Within HSE06, interstitial O near the interface of amorphous SiO2 on amorphous InGaZnO4 (2.9 Å into the amorphous InGaZnO4 from interface 2, bonded to 2 O + 1 Zn at charge +2, bonded to 1 In + 1 Si + 2 Zn at charge -2) (remark: one site in one model; its depth differs with its charge; this method missed its lab check; includes rebonding) is found to have an optical (vertical) transition level ε_opt(+1→0) with respect to the valence band maximum of amorphous InGaZnO₄ of 3.30 eV, a Franck-Condon shift in the final state of the +1 → 0 charge transition of 2.14 eV, an optical (vertical) transition level ε_opt(0→+1) with respect to the valence band maximum of amorphous InGaZnO₄ of 0.03 eV, a Franck-Condon shift in the final state of the 0 → +1 charge transition of 1.12 eV and an offset ΔQ of the potential energy minima in the configuration coordinate diagram, +1/0 of 9.1 amu^½ Å.